Simulation summary

Pt2Mo-type Ni2V [Immm, No. 71] ((001) in-plane biaxial strain of -2.4%) was studied in r2SCAN, where its first-shell Ni bond distance (max.) equals 2.571 Å and its out-of-plane strain ε⊥ for the (001) orientation equals 1.904 %. TiNi5 [Cmmm] (-3% uniaxial strain along [001]) was studied in r2SCAN, where its first-shell Ni bond distance (max.) equals 2.551 Å and its average transverse strain equals 1.211 %. orthorhombic NiCo3V2 [Cmmm, No. 65] was studied in r2SCAN, where its first-shell Ni bond distance (max.) equals 2.482 Å. Within PBEsol, orthorhombic Ni2SmP2 [Fmmm, No. 69] ((001) in-plane biaxial strain of +2%) is found to have a first-shell Ni bond distance (max.) of 2.276 Å and an out-of-plane strain ε⊥ for the (001) orientation of -1.653 %. Within r2SCAN, orthorhombic AlCuNi [Cmcm, No. 63] ((010) in-plane biaxial strain of -2.4%) is found to have a first-shell Ni bond distance (max.) of 2.993 Å and an out-of-plane strain ε⊥ for the (010) orientation of 1.835 %. Within r2SCAN, orthorhombic CuNiLaCa [Amm2, No. 38] (uniaxially strained by -4.5% along [001]) is found to have a first-shell Ni bond distance (max.) of 2.519 Å and an average transverse strain of 1.552 %. Co2NiSi3P6 [C2] (-1.2% biaxial strain in the (010) plane) was studied in r2SCAN, where its first-shell Ni bond distance (max.) equals 2.174 Å and its out-of-plane strain ε⊥ for the (010) orientation equals 1.608 %. Within r2SCAN, Mn2FeNi [Pmm2] (at 2 GPa) is found to have a first-shell Ni bond distance (max.) of 2.497 Å and a relative volume variation of -0.664 %.